Computed values

| formula | space group | system | theory | remark | result |
|---|---|---|---|---|---|
| α-GaN | - | P on the Ga site, in the q = +2 charge state | r2SCAN meta-GGA | such values missed their lab check, which had only other elements | Ga 2p binding-energy shift from the defect-free crystal in the initial-state approximation (average of 11 atoms 3.2 Å from the defect center) 0.99 eV |
| InGaZnO4 | P2/m | Al on Zn's site next to interstitial O, Ga and Zn ordered in rows, charge +1, on the O site with 2 Ga at 1.89 to 1.90 Å and 2 Zn at 1.99 to 2.34 Å | r2SCAN meta-GGA | such values missed their lab check, which had only other elements | initial-state Ga 2p core-level shift ΔE_B with respect to the perfect crystal for the atom at 2.6 Å from the defect centre 0.66 eV; initial-state Zn 2p core-level shift ΔE_B with respect to the perfect crystal for the atom at 3.0 Å from the defect centre 0.55 eV; initial-state Ga 2p core-level shift ΔE_B with respect to the perfect crystal for the atom at 3.0 Å from the defect centre 0.57 eV; initial-state Ga 2p core-level shift ΔE_B with respect to the perfect crystal for the atom at 3.2 Å from the defect centre 0.29 eV; initial-state Ga 2p core-level shift ΔE_B with respect to the perfect crystal for the atom at 3.3 Å from the defect centre 0.39 eV; initial-state Ga 2p core-level shift ΔE_B with respect to the perfect crystal for the atom at 3.4 Å from the defect centre 0.37 eV |
| zinc-blende GaAs | F-43m | interstitial W, charge 0 | r2SCAN meta-GGA | such values missed their lab check, which had only other elements; one k-point can split like atoms by about 0.3 eV | Ga 2p binding-energy shift from the defect-free crystal in the initial-state approximation (average of 4 atoms 2.6 Å from the defect center) -0.30 eV; Ga 2p binding-energy shift from the defect-free crystal in the initial-state approximation (average of 5 atoms 4.7 Å from the defect center) -0.02 eV |
| beta-Ga2O3 | C2/m | Au on Ga's site, charge 0, on the Ga site with 6 O at 1.94 to 2.07 Å | r2SCAN meta-GGA | such values missed their lab check, which had only other elements | initial-state ΔBE(Ga 2p) w.r.t. perfect crystal (one atom at r = 3.1 Å from defect center, 3rd highest value of 3 site types at this r) -0.17 eV; Ga 2p BE(defective) − BE(pristine), initial state only, single atom, 2nd highest value of 3 kinds of site at 3.1 Å from the defect centre -0.10 eV; initial-state Ga 2p ΔBE referenced to the defect-free host (1 atom, distance to defect center 3.1 Å, algebraic maximum over 3 nonequivalent sites at that distance) 0.23 eV; initial-state Ga 2p core-level shift ΔE_B with respect to the perfect crystal for the atom at 3.2 Å from the defect centre -0.01 eV; gallium 2p initial-state core-level shift (CLS) in binding energy with respect to the pristine crystal, for the one atom with the lower value among 2 inequivalent types 3.3 Å from the center of the defect 0.14 eV; initial-state ΔE_B(Ga 2p) w.r.t. perfect crystal (one atom at r = 3.3 Å from defect center, higher-valued of 2 site types at this r) 0.20 eV |